Computed values

| Crystal | Space group | System | Theory | Remark | Result |
|---|---|---|---|---|---|
| Al₂Cu | Immm | (001) slab, 4.1-Å-thick slab | GGA-PBEsol | - | density of states within about 0.2 eV of the Fermi energy 0.389 states/eV per atom |
| wurtzite CdTe | P6₃mc | (101̄0) slab, 3.9-Å-thick slab | DFT-LDA | - | average distance from each atom to its closest neighbor 2.721 Å; separation of the film's two opposite outermost atomic planes 2.049 Å; shortest interatomic distance 2.721 Å |
| GeSiO4 | P-421m | (100) surface, 6.5 Å film | HSE06@PBE | - | calculated lowest direct bandgap 4.798 eV |
| AgCuS | Cmcm | neutral V(Cu), 24-atom cell, μi = μi(pure element) | DFT-LDA | doubtful: it includes the strain energy of another functional's geometry | formation energy E_f 0.51 eV |
| W₆C₅ | C2/m | (010) slab, 13.7-Å-thick slab | GGA-PBEsol | - | surface energy γ 3.09 J/m2 |
| W₃Mo₅N₈ | Pm | neutral V(Mo) (site 4 of 5), 32 atoms/cell | r2SCAN meta-GGA | - | average outward breathing displacement of the defect's nearest neighbours 0.036 Å; maximum host-atom displacement Δr_max 0.197 Å |
| In₄TeSeS₂ | P3m1 | As(Te), on 1 of 4 sublattice sites | PBE+D3(BJ) | - | ΔE_sub 0.96 eV |
| InSn | - | slab cut parallel to the (010) plane, thickness ≈ 10 Å, indexed as {110} in the underlying cubic cell, Tl substituted for the outermost In | WC | - | work function 3.63 eV |